Simulation summary

Crystal & Space group & Functional & m_e* (15° from a*) [m0] & Effective mass m_n* for electrons 15° away from the c axis [m0] & Effective mass of electrons along the crystallographic b axis [m0] \\
\hline
Zn2FeWO6 & P21/c & r2SCAN+U & 1.3 & 1.5 & 3.5 \\